compound  space group  system  functional  remark  semilocal electron affinity χ = E_vac − E_C [eV]  ionisation energy I at the semilocal level [eV]
Mg2GaCr3S8  R-3m, #166  (01-12) surface  r²SCAN+rVV10  -  4.84  6.66
KBS2  R-3c  (10-11) surface  r²SCAN+rVV10  about 1.0 eV less on a face of like energy  2.64  5.64